formula & case & functional & minimum C-Rh internuclear distance [Å] & q$_{Bader}$(C solute) [e] & dilation normal to the GB plane relative to the clean GB [Å] \\
\hline
C at the Σ3 (112) symmetric tilt boundary with a [1$\bar{1}$0] tilt axis in fcc rhodium & interstitial, 1.41 solute atoms/nm² & DFT (r2SCAN) & 2.01 & -0.56 & 0.05 \\